Calculated properties

compound, system, theory, remark, "ΔE_seg (substitutional site in bulk CuAl₂ → TiN fracture surface, < 0 if bound) [eV]"
Zn substituting for Al at the coincidence interface of Al-terminated θ-CuAl2(001) with TiN(001), "one solute atom per 0.72 nm², matched at 1:4 surface cells, rotated by 0°, TiN strained by 0.3% and 0.3%", r²SCAN, "not checked against measurements; an idealized interface, with no sites tried inside the TiN", 1.65